Computed values

When a substitutional Au impurity at the C site in Ti₂CN (I4₁/amd) (an ordered alloy) is calculated with r2SCAN meta-GGA, the net Bader charge of gold is -0.94 e, the μ(Au) is 0 μ_B, the relaxation volume ΔV_rel is 16.5 Å3, the nearest Au–Ti separation is 2.39 Å, the nearest Au–C separation is 3.03 Å and the nearest Au–N separation is 3.04 Å.
We ran r2SCAN meta-GGA on Au_Zr in a-Ru₅₀Zr₅₀ (mean over sites) (remark: a learned potential made the glass) and found that its QB(Au) is -0.91 e, its Au Bader volume is 21.9 Å3, its Au magmom is 0 μ_B and its nearest-neighbour distance from Au is 2.80 Å.